Computed values

transition-state theory on optB88-vdW//r²SCAN+rVV10 (no better than guessing on published processes) predicts that the initial uptake of tricarbonyl(trimethylenemethane)ruthenium after the inhibitor aniline (100 Pa; a layer with a one-molecule gap in each cell wherever it stays) on bare Ru(0001) versus amorphous Si3N4 with 4.3 F and 4.3 NH per nm² (precursor at 10 Pa) (remark: r2SCAN+rVV10 missed its lab check on sticking probabilities; first steps on ideal surfaces, not a film's selectivity; one patch of a glass that a learned potential made; the limits are for a further step that takes 1 s or no time; the slab has a lower form; this approach missed its lab check on selectivity; uptake on Ru(0001) may be too high; uptake on fluorinated Si3N4 may be too low) has a lower limit of log10 of the uptake rate on Ru(0001) over that on fluorinated Si3N4 (250 °C) of 10.9, a lower limit of log10 of the uptake rate on Ru(0001) over that on fluorinated Si3N4 (350 °C) of 9.9, a upper limit of log10 of the uptake rate on Ru(0001) over that on fluorinated Si3N4 (250 °C) of 13.4 and a upper limit of log10 of the uptake rate on Ru(0001) over that on fluorinated Si3N4 (350 °C) of 12.7.